Calculated properties

According to r²SCAN+rVV10, the reaction O-H* + B(OiPr)3 → O-B(OiPr)2* + iPrOH (first ligand exchange) on hydroxylated α-Al2O3(0001) (15.3 bridging OH nm⁻²) (1.37 nm² cell) has an outward dipole moment change Δμ per cell after the reaction step, relative to the surface before it, excluding any gas-phase product of 0.20 e Å.
At the r²SCAN level, IrO2 [P42/mnm] (rutile-type structure, in shear on (110) along [001], other stresses relaxed) shows a stiffness of the softest long-wavelength acoustic mode at a shear strain of 21% of 31.3 GPa and a stiffness of the softest long-wavelength acoustic mode at a shear strain of 28% of 8.0 GPa.
At the PBEsol ΔSCF on r²SCAN+rVV10 geometries level, a C atom (bonded to O, and to Zr of the surface) of intact adsorbed CO on clean monoclinic ZrO2(-111) slab (coverage 0.75 per nm²) (remark: not checked against measurements; less sure, as electrons probably drifted into a level that the hole pulls down) shows a C 1s XPS chemical shift referenced to the C atom bonded to O in the free CO molecule of -2.83 eV.
At the HSE06 ΔSCF level, an O atom (bonded to 2 Ga at 1.85 to 1.86 Å and 1 In at 2.20 Å; 2.5 Å from the defect's centre; 2.4 Å into the amorphous InGaZnO4 from the interface) at an O vacancy with 2 N in place of 2 O beside it (charge +2; 1.1 Å into the amorphous InGaZnO4 from the interface) in a stack of amorphous SiO2/amorphous InGaZnO4 heterostructure (remark: atoms' shifts narrowly missed their lab check; one small model of the interface; includes a wider rearrangement of the stack; an unsure alignment) shows an O 1s binding energy shift relative to the average inside the defect-free amorphous InGaZnO4 of 0.89 eV.
According to r²SCAN+rVV10, the band of the O-H stretch of weakly hydrogen-bonded OH bonded to Ga and In (one mode per cell) at the reacting site after the step O-H* + SiH3(NiPr2) → O-SiH3* + HNiPr2 on amorphous InGaZnO4 with 6.9 OH per nm² (1.2 nm² cell) (remark: such values missed their lab check in r2SCAN+rVV10; one small patch, and a learned potential made the glass; the product may have lower forms; rough for a hydrogen-bonded group) has an anharmonic wavenumber ν̃_anh (Morse approximation) of 3468 1/cm.
At the ωB97M-V//r²SCAN+rVV10 level, SiH2(NHtBu)2 adsorbed on fluorinated bixbyite In2O3(111), with 3.4 bridging F per nm² (coverage 0.56 per nm², intact) (remark: not checked against measurements; at best metastable, as a reacted form is lower in r2SCAN+rVV10) shows an adsorption energy (negative if bound) of -2.10 eV.
According to RPBE//rev-vdW-DF2, the reaction H2* → 2 H* on Al-terminated D023-ZrAl3(110) (remark: not checked against measurements) has a ΔE_rxn (species adsorbed separately) of -0.38 eV.
At the PBEsol on rescaled r²SCAN geometries level, a freestanding 1.88 nm (101) film of Al3Os2 [No. 139] (31 atomic layers, both faces Al-terminated and cut 0.59 Å above the next Al layer, 300 K, current along [010]) (remark: not checked against measurements; functionals differ widely on its moments) shows a Sharvin conductance per unit width with E_F shifted by -0.2 eV of 13.6 G₀/nm, a Sharvin conductance per unit width with E_F shifted by -0.1 eV of 13.5 G₀/nm, a Sharvin conductance per unit width with E_F shifted by +0.1 eV of 11.2 G₀/nm and a Sharvin conductance per unit width with E_F shifted by +0.2 eV of 9.67 G₀/nm.
At the r²SCAN level, an O atom (bonded to 2 In and 1 Zn; 3.33 Å from the defect) at interstitial H (charge -1; as a hydroxyl; nearest metals In at 2.5 Å, In at 2.5 Å, Zn at 2.9 Å, In at 2.9 Å and Zn at 3.0 Å) in amorphous oxide with a metal composition of In:Ga:Zn = 2:1:3 (remark: such values missed their lab check; a learned potential made the glass; metals trap two of the electrons, and in HSE06 such forms are almost never as stable as charge +1; includes a lasting rearrangement of the glass) shows an oxygen-17 quadrupolar coupling C_Q of 4.32 MHz and a η_Q of 0.63.
At the LDA level, layered hexagonal AlN co-doped with 8.33 cat% Zn and 8.33 cat% Hf, held flat (clamped to the wurtzite phase's (0001) plane at +1% biaxial strain, one quasi-random Al40Zn4Hf4N48 cell) (remark: not checked against measurements) shows a ΔE relative to the wurtzite film of 261.8 meV per formula unit.
At the PBEsol on r²SCAN geometries level, Ru-site Ge in amorphous Ru46W28N26 (mean over sites) (remark: not checked against measurements; a learned potential made the glass; only 2 sites gave a value) shows a substitutional defect formation energy (bulk Ge and bulk Ru reservoirs) of -0.21 eV.
At the rev-vdW-DF2 level, HCO on ethylbenzene-modified Ru(10-15) (1.8 ethylbenzene molecules nm⁻²) (1.69 nm² cell, PhEt: ethylbenzene) (remark: this method missed its lab check on clean surfaces; the clean surface's cell may differ in width) shows a shift in adsorption energy vs. the clean surface (positive if weaker) of 0.19 eV.
At the RPBE-D3//r²SCAN+rVV10 level, HBr on the (2×2) reconstruction of GaAs(100) with mixed As-S dimers on top (coverage 0.78 per nm², intact) (remark: not checked against measurements) shows an adsorption energy (negative if bound) of -0.38 eV.
At the r²SCAN+rVV10 level, an α-In2Se3-type monolayer of AlInSe2Te with Se-Al-Te-In-Se stacking from the bottom (the polar form is the one with its fourfold metal below, uniform polarization reversal at fixed lattice, starting with the fourfold metal below and sixfold above, s is the path length over all atoms) (remark: not checked against measurements) shows a height of the central anion layer above the metals' mean position at s = 5.06 Å of -0.51 Å.
According to GGA-PBEsol, randomly placed interstitial B atoms in Co [P63/mmc] (6.2 per 100 lattice sites, begun with parallel moments) (remark: many defects may have changed form on relaxing; not fully relaxed) has an estimated relative weight of Co states in the Fermi-level PDOS of 100 % and an estimated relative weight of B states in the Fermi-level PDOS of 0.0 %.
At the PBEsol at r²SCAN's lattice level, a P-on-Ga antisite (PGa) in zinc blende gallium(III) phosphide [No. 216] (charge +1, Td symmetry) (remark: the cell may be too small) shows a ⟨d(P–P)⟩ over 4 P neighbors of the defect P (64-site cell, single k-point) of 2.319 Å.
According to GGA-PBEsol, polar orthorhombic HfO2 (space group 29) with cation-site Er at 6.25% and compensating O vacancies on 1.56% of the O sublattice ((001) film at -2% biaxial strain, one quasi-random Hf30Er2O63 cell, uniform polarization reversal through the tetragonal structure) (remark: the same calculation in r2SCAN+rVV10 missed its lab check; real films switch at far lower fields) has an E_c (intrinsic, max. path slope, forward) of 14.3 MV/cm and a backward intrinsic coercive field (maximum-slope estimate from the switching path) of 10.8 MV/cm.
According to r²SCAN on r²SCAN+rVV10 geometries, a surface Al atom (bonded to 6 Al, and to Cl of the adsorbate; 0.3 Å above the adsorbate-free surface's top heavy atom) beside the adsorbed product of the step WCl5 → WCl4* + Cl* on bare Al(111) (coverage 0.91 per nm²) (remark: the product may have lower forms) has a ground-state Bader charge of Al of 0.84 e and a Bader charge of Al with the core hole (hole charge included) of -0.41 e.
At the HSE06 ΔSCF on r²SCAN+rVV10 geometries level, a surface O atom (bonded to Hf, and to W of the adsorbate; 1.2 Å above the adsorbate-free surface's top heavy atom) beside reacted WCl6 (split into Cl5W (on Hf and O) and Cl (on Hf)) on clean monoclinic HfO2(-111) slab (coverage 0.76 per nm²) (remark: its lab check passed, but had no case like this; other products may be lower; less sure, as electrons probably drifted into a level that the hole pulls down) shows an O 1s BE (vs. E_vac of the adsorbate-free surface, one-point calibration to experiment) of 536.79 eV and an O 1s binding energy shift relative to the substrate peak of 1.31 eV.
According to r²SCAN+rVV10, the reaction H* + H* → H2(g) (recombinative desorption) at neighbouring atoms of two dimers in one row (Si-H and Si-H) on H-covered, Si-terminated Ge(001)-2×1 surface (2.56 nm² cell) (remark: not checked against measurements) has a reaction energy ΔE_r to the isolated products of 2.28 eV, an energy change of reaction up to the adsorbed products of 2.24 eV and a ΔE_des of the gaseous product of 0.04 eV.
According to r²SCAN with half a core hole, an O atom (neighbours Zn at 2.05 Å (which has 4 O), In at 2.14 Å (5 O), In at 2.23 Å (6 O), In at 2.25 Å (5 O)) in amorphous In-Zn-O with In:Zn = 2:1 (defect-free, quenched sample 2, 1 eV broadening, energy scale calibrated to ZnO's measured peak) (remark: such values missed their lab check; a learned potential made the glass) has an O K-edge onset energy (σ = 0.25 Mb) of 531.58 eV, an intensity-weighted mean energy of the O K-edge absorption (528–548 eV) of 538.01 eV, a X-ray absorption peak energy E_p (O K edge, 1st of 2 peaks) of 534.0 eV and an absorption peak position E_peak at the O K edge (peak 2 of 2) of 541.6 eV.
According to harmonic transition-state theory on rev-vdW-DF2, the reaction Hf(NH)F3* + H* → Hf(NH)F2* + HF* on Hf/N-terminated HfN(100) (remark: this method missed its lab check on barriers; freeing the products takes more than this barrier; a much lower path may exist; no saddle, and the path may rise further; a reactant or product has no intact minimum) has a log10 of the forward rate coefficient in s⁻¹ per surface site at 200 °C, for unit coverages of the reactants of -19.7, a log10 of the forward rate coefficient in s⁻¹ per surface site at 300 °C, for unit coverages of the reactants of -13.9 and a log10 of the forward rate coefficient in s⁻¹ per surface site at 400 °C, for unit coverages of the reactants of -9.8.
At the r²SCAN level, a Zn atom (bonded to 4 O; 3.83 Å from the defect) at interstitial H (charge -1; as H on metal; nearest metals In at 1.8 Å, In at 1.9 Å, Zn at 2.9 Å, Zn at 3.0 Å and Zn at 3.2 Å) in amorphous In-Zn-O with In:Zn = 1:1 (remark: such values missed their lab check; a learned potential made the glass; usually not the lowest form at this charge) shows a C_Q(⁶⁷Zn) of 26.7 MHz and a η_Q of 0.42.
At the HISS level, the Li–Zn complex (LiGa–ZnGa) in wurtzite gallium(III) nitride (net spin 2 μB at charge -1 and 1 μB at charge -2) (remark: the pair isn't bound at some charges; from an extrapolated curve; such barriers missed their lab check, and real ones can be far lower) shows a classical activation energy for electron capture at charge -1, from the CC diagram of 0.81 eV and a classical barrier for hole capture at charge state -2 (configuration-coordinate diagram) of 0.18 eV.
At the HISS level, C on Si's site with added F near the interface of SiO2 on the polar faces of 4H-SiC (0.8 Å into the 4H-SiC from interface 1, the Si face, (0001), of 4H-SiC against SiO2) (remark: one site in one model; includes a wider rearrangement of the stack; its depth differs with its charge; not checked against measurements) shows a binding energy with respect to atomic F (positive = exothermic binding), q = +1 → +1 of 6.35 eV.
At the HSE level, the Se–Sn complex (SeSi–SnSi) in diamond cubic silicon (charge +1, spin 1/2, about C3v symmetry, nucleus: Si with 4 Si at 2.35 to 2.36 Å, 3.87 Å from the atom with the most spin, mean of 3 alike) (remark: probably depends on the cell's size) shows a N↑ − N↓ in the atom's Voronoi cell of 0.007 electrons, a s contribution to the site's PAW-sphere spin magnetisation of 0.001 electrons and a net p-electron spin within the atom's projector augmented-wave sphere of 0.001 electrons.
According to rev-vdW-DF2, the reaction H2* → 2 H* on Si-terminated IrSi(011) (axes b < a < c) precovered with 12.7 H per nm² (1.57 nm² cell) (remark: not checked against measurements) has a ΔE_rxn (species adsorbed separately) of -0.46 eV.
At the DD-PBE0 level, Cl on O's site in amorphous In-Ga-Zn oxide (In:Ga:Zn = 1:4:1) (mean over sites, Fermi level at the conduction band minimum, against ½Cl2 and ½O2) (remark: a learned potential made the glass; not checked against measurements) shows an E^f (q = +1) of 2.81 eV.
At the HSE06 on r²SCAN+rVV10 geometries level, Hf0.5Zr0.5O2 with the monoclinic P21/c structure and dual cation substitution by Ge (6.25%) and Ti (6.25%) (stress-free, one quasi-random Hf14Zr14Ge2Ti2O64 cell) (remark: not checked against measurements) shows a calculated energy band gap (counting any defect levels) of 4.67 eV.
According to r²SCAN-D4/SMD//B3LYP-D4, the aqueous cleavage of the In-N bond of InCl2(H2O)-NHIn(OH)2(H2O) (a cluster model of InN) by H3PO4 (3 further explicit waters, etchant at 1 mol/L, a path on which the metal first binds the new group) (remark: this method missed its lab check; includes the metal's uptake of water; the metal may hold too few waters; forms with a further bridge, which can be much lower, were left out) has a ΔG of the product complex vs. separated reactants (25 °C) of -105.3 kJ mol⁻¹.
According to r²SCAN, an O atom (bonded to 1 In, 1 Ga and 1 Zn; 3.16 Å from the defect) at an O vacancy (charge 0; the missing O was bonded to 2 In and 1 Ga; nearest metals In at 1.3 Å, In at 1.9 Å, Ga at 2.6 Å, Zn at 3.1 Å and In at 3.9 Å) in amorphous oxide with a metal composition of In:Ga:Zn = 4:1:1 (remark: not checked against measurements; a learned potential made the glass; with the core hole its sign may differ) has an O 1s binding energy shift in the initial-state approximation, relative to the O mean in the pristine film of -0.19 eV and an initial-state O 1s core-level binding energy shift relative to the same atom in the defect-free structure of 0.02 eV.
According to r²SCAN, Cl trapped at a vacancy of B in TiB2 [P6/mmm] (Cl next to 3 B and 6 Ti) (remark: rough, from a coarse k-mesh) has a relaxation volume ΔV_rel of 9.2 Å^3.